[r²SCAN] Sr2ZnO3 (#62): cell parameter a = 7.222 angstrom, b lattice parameter = 3.485 angstrom, unit-cell parameter c = 13.92 angstrom, density ρ = 5.472 g cm⁻³, avg. NN distance r_NN = 2.164 angstrom, shortest O–neighbor distance in the first coordination shell = 1.961 angstrom